TASK predicts that an In vacancy near the interface of Al2O3 on As-terminated In0.5Ga0.5As(001) (8.4 Å into the In0.5Ga0.5As from interface 2, the lower As-terminated (001) face of In0.5Ga0.5As against Al2O3, at a site bonded to 4 As) (remark: one site in one model; a metastable level in HSE06; the defect moves or rebonds away from this site; the same calculation in HSE06 missed its lab check) has a thermodynamic charge-state transition energy (+3/+2) from the valence band top of In0.5Ga0.5As of 0.00 eV.